Computed values

HSE06 hybrid DFT run on β-NaFeO2-type lithium selenoindate finished: computed minimum direct band gap = 2.63 eV, computed band gap with SOC = 2.50 eV, mass density = 4.39 g cm⁻³, energy above the convex hull of competing phases = -83 meV/atom [experiment: band gap = 2.86 eV (orthorhombic, direct), band gap = 2.86 eV, density = 4.47 g/cm³ (orthorhombic)]
r²SCAN+rVV10 run on Sc4AuGa3 in P4/mmm, (104) surface finished: E_vac − E_F = 3.92 eV